rev-vdW-DF2 run on CHNH2 on aluminum-terminated D0₂₃-structured ZrAl3(110) finished: shortest C–Al bond length between adsorbate and surface = 1.96 Å, shortest C–Zr bond length between adsorbate and surface = 2.53 Å, shortest N–Al bond length between adsorbate and surface = 1.96 Å, carbon–hydrogen bond length in the adsorbate = 1.10 Å, carbon–nitrogen bond length in the adsorbate = 1.51 Å, nitrogen–hydrogen bond length in the adsorbate = 1.03 Å